GaAl$_{2}$ (P$\bar{3}$m1), +3% uniaxial strain along [0001], other dimensions held
functional: PET-OMAD-S (machine-learned potential)
E$_{strained}$ − E$_{unstrained}$: 4.519 meV atom⁻¹
uniaxial stress σ (positive in tension): 2.771 GPa

ZrNb7 (P2/m), -0.75% biaxial strain in the (100) plane
functional: SevenNet-0 (machine-learned potential)
E$_{strained}$ − E$_{unstrained}$: 0.935 meV atom⁻¹
mean in-plane stress σ$_{∥}$ (positive = tensile): -1.127 GPa

ordered Cd$_{0.5}$Zn$_{0.5}$Te (P3m1), +0.5% biaxial strain in the (0001) plane
functional: bond-order (force field)
E$_{strained}$ − E$_{unstrained}$: 0.470 meV atom⁻¹
mean in-plane stress σ$_{∥}$ (positive = tensile): 0.461 GPa

HfFeSe (F-43m), +1.2% uniaxial strain along [111]
functional: LDA
remark: doubtful: it includes the strain energy of another functional's geometry
E$_{strained}$ − E$_{unstrained}$: 2.902 meV atom⁻¹

HfZrTa2O8 (Pm), -3% uniaxial strain along [100]
functional: PET-MAD-S 1.6 (machine-learned potential)
E$_{strained}$ − E$_{unstrained}$: 3.816 meV atom⁻¹
uniaxial stress σ (positive in tension): -4.072 GPa

ordered Ga$_{0.5}$Al$_{0.5}$P (P$\bar{4}$m2), -2.4% biaxial strain in the (100) plane, other dimensions held
functional: PET-OMat-S (machine-learned potential)
E$_{strained}$ − E$_{unstrained}$: 15.15 meV atom⁻¹
mean in-plane stress σ$_{∥}$ (positive = tensile): -5.076 GPa

yttrium dialuminide (Fd$\bar{3}$m), +0.5% biaxial strain in the (001) plane
functional: PET-OMAD-S (machine-learned potential)
E$_{strained}$ − E$_{unstrained}$: 0.515 meV atom⁻¹
mean in-plane stress σ$_{∥}$ (positive = tensile): 0.832 GPa

layered hexagonal scandium nitride, -3% uniaxial strain along [0001]
functional: WC
remark: doubtful: it includes the strain energy of another functional's geometry
E$_{strained}$ − E$_{unstrained}$: 14.67 meV atom⁻¹